Formula, Theory, TS bond distance of the cleaving C–C bond [Å], "Imaginary frequency of the transition state (magnitude, rigid slab) [cm-1]", net charge on the adsorbate at the saddle point (Bader partitioning) [e], ΔZPE‡ (forward) [eV]
the reaction CCHCHCHCC* → CCHCHCHC* + C* on Rh(100), rev-vdW-DF2, 1.89, 392, -0.99, -0.06